formula, case, functional, remark, log10 of the rate constant of desorption of the gaseous product in s⁻¹ (400 °C), log10 of the reaction probability per collision (400 °C)
amorphous SiO2 with 4.1 OH per nm², "reaction O-H* + MoO2Cl2 → O-MoO2Cl* + HCl at a full inhibitor layer of 2,2,6,6-tetramethyl-3,5-heptanedione (enol) (bound by Hthd + OH* → C11H19O2* + H2O; 1.4 per nm²), 1.45 nm² cell, gas at 10 Pa", transition-state theory on r2SCAN+rVV10, not checked against measurements; one patch of a glass that a learned potential made; the reference layer relaxed to a lower form; the slab has a lower form; with estimated vibrations, 12.8, -5.8